[PBEsol] tetragonal TaWN (P4/nmm): formation energy from the elements = -0.8 eV atom⁻¹
[r2SCAN+D3(BJ)] monoclinic RhSb3Se4S4 (C2/m): DOS near EF (about ±0.4 eV) = 0.378 states/eV per atom, excess enthalpy over a mechanical mixture of R-3m RhSb3S8 and R-3m RhSb3Se8 = 4.598 meV per atom
[r2SCAN+rVV10] rhombohedral GaAl3PSb3 (11-20) (R3m), 10.6 Å thick film: electron affinity = 4.3 eV
[HISS] tetragonal GdPt2Si2 (P4/nmm), substitutional Co impurity at the Pt site (5-fold site), 12.5% Co-doped (remark: doubtful: the cells may be in different spin or electronic states, so their differences needn't come from the stated change): DOS near EF (about ±0.4 eV) = 0.302 states/eV per atom, spin polarisation in the vicinity of the Fermi level = 3.94 %, net magnetic moment of the simulation cell (spin only) = 30.24 Bohr magnetons
[r2SCAN] monoclinic Pd4AuSn (1 1 0) (C2/m), 14.2 Å thick film: avg. NN distance rNN = 2.739 Å, separation of the film's two opposite outermost atomic planes = 12.83 Å, shortest interatomic distance = 2.646 Å
[SG4] orthorhombic Cu4Sn3Bi (Pmm2): atomic volume = 19 Å³ per atom
[PBEsol] tetragonal V2CrCo (P4/mmm): elastic stiffness c12 = 168.1 GPa, elastic stiffness c13 = 152.5 GPa, elastic stiffness c33 = 390.3 GPa, elastic stiffness c44 = 63.04 GPa, maximum site-projected spin moment = 0.740 Bohr magnetons, Poisson's ratio νH in the Hill approximation = 0.347
[DD-PBE0] monoclinic CsHgFCl2 (P2_1/m), substitutional O impurity at the F site, 1/6 substitution (remark: doubtful): computed largest eigenvalue gap in the neighborhood of the Fermi level = 4.746 eV
[PBEsol] NbMo3Fe8 (P3m1) (remark: doubtful): a-axis length = 4.637 Å, c-axis length = 7.672 Å
[SevenNet-l3i5 (machine-learned potential)] monoclinic La2SiO5 (P2_1/c), substitutional Lu impurity at the La site (8-fold site), 1/8 substitution: ΔE_sub = 0.4 eV
[PET-OMAD-S (machine-learned potential)] BaS2 (C2/c), (010) surface, 4.7 Å film: surface energy per unit area = 0.4 J/m2
[r2SCAN+rVV10] Sc4NbCo5 (P4/mmm): net magnetization = 0.3 μ_B/atom
[r2SCAN+rVV10] orthorhombic Co2Te2ClBr (Pmm2), atomically thin sheet, N = 2 layers: cleavage energy Ecl = 0.3 J/m2
[r2SCAN] trigonal ZrTa7C4 (P3m1): atomic volume = 14 Å³ per atom
[BEEF-vdW] orthorhombic CoCuInBi (1 1 0) (Pmc2_1), 9.7 Å thick film (remark: doubtful): DOS near EF (about ±0.2 eV) = 0.761 states/eV per atom
[r2SCAN+SOC] trigonal NaTl2CrCl6 (P-3m1): net magnetization = 0.3 μ_B/atom
[PBEsol] hexagonal FeCoPt (11-20) (P-6m2), 6.1 Å thick film: net magnetization = 1.7 μ_B/atom
[PBEsol] C38-type MnAlGe: aggregate shear-wave velocity VS = 3.311 km s⁻¹, Debye temperature ΘD from the average sound velocity = 452.5 K
[HSE06] tetragonal YNbAsO (P4/nmm): DOS near EF (about ±0.4 eV) = 0.372 states/eV per atom
[PBEsol] CsLaIn2Br6 (R3), neutral Cs interstitial, 30-atom cell, from the pure elements: defect formation enthalpy ΔHf = -0.3 eV
[r2SCAN] monoclinic Be2La2O5 (C2/c), substitutional N impurity at the O site (site 3 of 4), 1/20 substitution: net magnetic moment of the simulation cell (spin only) = 1 Bohr magnetons, maximum site-projected spin moment = 0.545 Bohr magnetons
[PBEsol] Ba2HfS2Se2 (I4/mmm): atomic volume = 28 Å³ per atom
[PBEsol+DMFT] monoclinic FeC6N6H8O2 (C2/m): long-time d-shell moment in the paramagnet (maximum over sites) = 3.809 Bohr magnetons, largest instantaneous d-shell moment m_inst = 3.841 Bohr magnetons
[vdW-DF2] CuVO3 (Cm), (010) surface, 7.8 Å film (remark: doubtful: it includes the strain energy of another functional's geometry): surface energy per unit area = 0.8 J/m2
[r2SCAN] tetragonal Nb3W2Mo (1 1 0) (P4mm), 4.5 Å thick film: avg. NN distance rNN = 2.589 Å, separation of the film's two opposite outermost atomic planes = 2.262 Å, shortest interatomic distance = 2.517 Å
[PBEsol] tetragonal AgBiSTe (P4/nmm): atomic volume = 24 Å³ per atom
[HISS] rhombohedral Mg3Zr2 (R-3m), substitutional Cd impurity at the Mg site (next to 9 Mg and 3 Zr), 16.7% Cd-doped: DOS near EF (about ±0.4 eV) = 0.453 states/eV per atom
[r2SCAN] monoclinic TiAu4 (C2/m), substitutional Li impurity at the Au site, 1/24 substitution: a-axis length = 9.223 Å, cell parameter along the b axis = 3.981 Å, c-axis length = 6.516 Å, ⟨d⟩ from the doped site to its 12 NNs = 2.848 Å, per-atom volume change ΔV/V0 = -0.673 %
[LDA] monoclinic Pb6S5Te (1 1 0) (P2/m), 11.0 Å thick film: ionization energy = 5.0 eV
[PBEsol] trigonal Ir2Rh7 (P-31m), substitutional Fe impurity at the Ir site, 1/6 substitution: ΔE_sub = 0.0 eV
[PBEsol] IrNi6Cu (P4/mmm), Pt substituting for Ni (next to 4 Ir and 8 Ni), 1 in 24: ΔE_sub = 0.2 eV
[r2SCAN] ScCoGe (P-62m): bulk modulus B0 = 141 GPa